First-principles data

alpha-aluminum(III) oxide, bismuth on the aluminum site, charge -1, spin 1/2, about C3 symmetry, nucleus: O with 3 Al at 1.80 to 1.91 Å, 2.6 Å from the atom with the most spin, mean of 3 alike | r²SCAN on HSE06 geometries | quadrupole coupling eQVzz/h of ¹⁷O 2.93 MHz | net spin on the atom (in its Voronoi cell) 0.060 electrons